Simulation summary

| compound | space group | method | isotropic shear modulus μ (Hill approximation) [GPa] | modulus of elasticity (Hill average) [GPa] | maximum zone-centre vibrational frequency of the computational cell [cm^-1] | mixing energy relative to HgGa2Se2Te2 and HgAl2Se2Te2 in the C2 structure [meV per atom] | ν_VRH | polycrystalline longitudinal sound velocity [km/s] |
|---|---|---|---|---|---|---|---|---|
| ordered HgAl1.5Ga0.5Se2Te2 | #5 | PET-OMAD-S (machine-learned potential) | 18.52 | 46.65 | 362.4 | -0.443 | 0.259 | 3.150 |